{"compound": "complex of a regular Si–Si bond and added Cl close to the Si(001)–SiO2 interface (structural model 3)", "system": "at a depth of 1.6 Å in the Si from interface 1", "method": "HSE06", "remark": "one site in one model; shallow levels aren't counted; the passivant doesn't stay bonded at the defect; the defect moves or rebonds away from this site; its depth differs with its charge", "stable defect charge at E_F − E_V = 0, with E_V that of Si [e]": 1, "stable charge q with the Fermi energy at the bottom of the Si conduction band [e]": -1}
{"compound": "bond scission SiHCl3* → SiHCl2* + Cl* on Ru/Si-terminated CsCl-structure RuSi(110) bearing 16.5 Ru per nm²", "system": "simulation cell of 0.97 nm² in the surface plane", "method": "RPBE//rev-vdW-DF2", "remark": "the program warned about an electronic state; the saddle is mainly another motion than the bond's breaking; further bonds break past the saddle", "transition-state energy referenced to the vapor-phase reactant [eV]": 0.56}
{"compound": "amorphous In-Ga-Zn oxide (In:Ga:Zn = 3:1:1)", "system": "O atom (bonded to 3 In and 1 Zn; 3.50 Å from the defect) at an O vacancy with one H 2.8 Å away (charge -1; as H on metal; the missing O was bonded to 3 In; the metals nearest to the vacant site are In at 1.6 Å, In at 1.8 Å, In at 2.3 Å, In at 3.2 Å and Ga at 3.6 Å)", "method": "r2SCAN", "remark": "not checked against measurements; a learned potential made the glass; it may ionize in a larger cell; metals trap two of the electrons, and in HSE06 such forms are almost never as stable as charge +1; without the cell's charged background, about 0.2 eV higher per unit of positive charge; with the core hole its sign may differ", "ΔE_B(O 1s, initial state) with respect to the pristine-film O average [eV]": 0.33, "O 1s binding energy shift in the initial-state approximation, relative to the same atom without the defect [eV]": -0.14}
{"compound": "Mo((CH3)3CN)2(N(CH3)2)2 adsorbed on Si-terminated tetragonal MoSi2(112) precovered with 2.4 N(CH3)2 per nm²", "system": "simulation cell of 1.65 nm² in the surface plane", "method": "rev-vdW-DF2", "remark": "this method missed its lab check on clean surfaces; it binds differently on the clean surface", "ΔΔE_ads vs. clean surface (positive = weaker binding) [eV]": 0.90}
{"compound": "Au adatom on Rh(100)", "method": "transition-state theory on RPBE with r2SCAN+rVV10's prefactor", "remark": "the same calculation in r2SCAN+rVV10 missed its lab check on barriers", "k_hop per path along the easiest direction (T = 25 °C) [s⁻¹]": 24000, "k_hop per path along the easiest direction (T = 100 °C) [s⁻¹]": 910000, "k_hop per path along the easiest direction (T = 250 °C) [s⁻¹]": 5.9e+07, "k_hop per path along the easiest direction (T = 400 °C) [s⁻¹]": 5.9e+08}
{"compound": "splitting of surface-bound Ni(CH2CHCH2)2 into surface-bound Ni(CH2CHCH2)(CH2CHCH) and H on the Ni/Si-terminated (111) face of NiSi already carrying 2.6 adsorbed silicon atoms per square nanometer", "system": "simulation cell of 1.16 nm² in the surface plane", "method": "harmonic transition-state theory on RPBE//rev-vdW-DF2", "remark": "the barrier may be too low, as DFT didn't follow the whole path; may be too fast, as any rise to the separated fragments isn't counted", "base-10 logarithm of the forward reaction rate constant in s⁻¹ at 200 °C": 0.0, "base-10 logarithm of the forward reaction rate constant in s⁻¹ at 300 °C": 2.2, "base-10 logarithm of the forward reaction rate constant in s⁻¹ at 400 °C": 3.8, "log₁₀ of the surface reaction probability per collision from the gas phase at 300 °C": -12.0}
{"compound": "interstitial O near the interface of monoclinic HfO2(001) on amorphous SiO2", "system": "2.2 Å into the monoclinic HfO2 from interface 1, bonded to 2 Hf + 1 O at charge +2, bonded to 2 Hf + 1 Si at charge -2", "method": "HISS", "remark": "one site in one model; the defect moves or rebonds away from this site; its depth differs with its charge; the same calculation in HSE06 missed its lab check", "ε(+1/0) − E_VBM (monoclinic HfO2) [eV]": 2.53}
{"compound": "otherwise clean GaN(10-10)", "system": "reaction H2(g) + Cl* → H* + HCl(g) (exchange with a surface group; the molecule's H atom bonds to the surface group's Cl atom, and the rest of the molecule stays on the surface) at a surface Ga atom, a neighbouring N bears H, 1.32 nm² cell", "method": "r2SCAN+rVV10", "remark": "not checked against measurements", "adsorption energy prior to reaction, negative for binding [eV]": -0.19, "E_rxn (separated products vs. separated reactants) [eV]": 1.24}
{"compound": "the reaction SiH3CH3* → SiH2CH3* + H* on Si-terminated Mo3Si(110) precovered with 11.1 C per nm²", "system": "1.35 nm² cell", "method": "optB88-vdW//rev-vdW-DF2", "remark": "the same calculation in rev-vdW-DF2 missed its lab check on clean surfaces' barriers; the layer has a lower arrangement that the search missed; the surface itself rearranges; counts from the reactant's rearranged layer; may include a further rebuilding of the surface; it binds differently on the clean surface", "coverage-induced shift of the transition-state energy from its clean-surface value, both relative to the gas phase [eV]": 1.01}
{"compound": "wurtzite AlN with 4.17% Be and 4.17% Ti on the cation sublattice", "system": "0 GPa, Al44Be2Ti2N48 quasirandom supercell, single configuration, one polar domain", "method": "LDA", "remark": "not checked against measurements", "piezoelectric stress coefficient e33 [C/m2]": 1.72, "piezoelectric stress coefficient e31 [C/m2]": -0.62, "piezoelectric stress coefficient e15 [C/m2]": -0.31, "effective e31 of a clamped film [C/m2]": -1.20}
{"compound": "quartz (silicon(IV) oxide)", "space_group": "P3_221", "system": "Ir interstitial defect, charge 0, spin 1/2, about C1 symmetry, nucleus: O with 2 Si at 1.63 to 2.03 Å and 1 Ir at 1.97 Å, 1.97 Å from the atom with the most spin", "method": "r2SCAN on HSE06 geometries", "remark": "the sign means little, as η is near 1", "¹⁷O quadrupole coupling constant [MHz]": 5.14}
{"compound": "reduced-density amorphous InGaZnO4 (ρ = 5.24 g cm⁻³)", "system": "O atom (bonded to 1 In and 2 Ga; 2.93 Å from the defect) at an O vacancy with one H 2.5 Å away (charge -1; as H on metal; the missing O was bonded to 1 In and 2 Zn; the metals nearest to the vacant site are Zn at 1.2 Å, In at 1.9 Å, Zn at 2.8 Å, Ga at 3.1 Å and Ga at 3.4 Å)", "method": "HSE06 on r2SCAN geometries", "remark": "such values missed their lab check; a learned potential made the glass; metals trap two of the electrons, and in HSE06 such forms are almost never as stable as charge +1", "¹⁷O quadrupolar coupling constant C_Q [MHz]": 4.79}